Computed values

Rh1 S2 Te1(11-20) surface [R-3m, No. 166], 5.3 Å film by r2SCAN → mean nearest-neighbor separation 2.377 Å, separation of the film's two opposite outermost atomic planes 3.470 Å, minimum interatomic distance 2.245 Å
VPtGa [Cmcm], neutral Pt vacancy, 24-atom cell by r2SCAN → DOS near E_F (about ±0.4 eV) 0.647 states/eV per atom, total magnetization of the cell 0.000 Bohr magnetons, maximum local spin moment 2.023 Bohr magnetons